Simulation summary

formula	case	method	remark	result
bare Co(0001)	surface Co atom (bonded to 9 Co, and to Mo of the adsorbate; 0.1 Å below the adsorbate-free surface's top heavy atom) beside intact adsorbed MoO2Cl2, coverage 1.19 per nm²	PBEsol ΔSCF on r2SCAN+rVV10 geometries	its lab check passed, but had no case like this; partly dissociated, with a bond stretched by over 18%; at best metastable, as a reacted form is lower; about the mean of a spin-split line	Co 2p3/2 chemical shift referenced to the substrate's own Co 2p3/2 line -0.03 eV
bare CoSi2(111), ending in a Si-Co-Si trilayer	surface Co atom (bonded to H and 7 Si; 0.5 Å below the adsorbate-free surface's top heavy atom) beside adsorbed atomic H, coverage 0.91 per nm²	r2SCAN ΔSCF on r2SCAN+rVV10 geometries	its lab check passed, but had no case like this	Co 2p3/2 chemical shift referenced to the substrate's own Co 2p3/2 line -0.13 eV; initial-state contribution to the Co 2p3/2 core-level shift relative to the substrate peak 0.02 eV; relaxation contribution to the Co 2p3/2 chemical shift with respect to the substrate peak -0.15 eV